1. amorphous In-Zn oxide (In:Zn = 1:2), O atom (neighbours Zn at 1.95 Å (which has 4 O), In at 2.04 Å (5 O), In at 2.05 Å (4 O); 5.42 Å from the defect) at an O vacancy holding one H (charge 0; as H on metal; the missing O was bonded to 1 In and 2 Zn; nearest metals Zn at 1.8 Å, Zn at 2.0 Å, In at 2.1 Å, In at 3.2 Å and Zn at 3.3 Å): r²SCAN (remark: a learned potential made the glass; it may ionize in a larger cell; this form is never the stable one in HSE06) net s spin on the atom (in its PAW sphere) 0.007 electrons, net p spin on the atom (in its PAW sphere) 0.053 electrons
2. amorphous La2Si2O7, reaction La-O + H2O → La-OH + H-O of one molecule with one La-O bond, at one 2.75 Å bond picked for a low transition state, with the attacked La bonded to 8 O, and the leaving O to 1 Si and 2 La at angles of 92° and 98° to the bond: transition-state theory on r2SCAN+rVV10 (remark: not checked against measurements; a learned potential made the glass; other bonds change too; rough, as the saddle's unstable mode wasn't resolved; the attacked bond doesn't fully break; the product is barely a minimum; no tunnelling or back reaction) log10 of the prefactor in s⁻¹ (including the zero-point term, 25 °C) 14.2, log10 of the prefactor in s⁻¹ (including the zero-point term, 400 °C) 13.4, log10 of the prefactor in s⁻¹ (including the zero-point term, 900 °C) 13.2
3. gas-phase dissociation 1-C4H8⁺ → CH2CHCH2CH2⁺ (rearranged) + H, parent molecule: 1-butene: ωB97M-V//ωB97X-D3(BJ) (remark: not checked against measurements) dissociation energy at 0 K 1.57 eV
4. the gas-phase ligand exchange SiCl4 + BH3 → SiHCl3 + BH2Cl: ωB97X-D3(BJ) reaction entropy at 298 K and 1 bar 29.0 J/(mol K), zero-point contribution to the reaction enthalpy 4.9 kJ/mol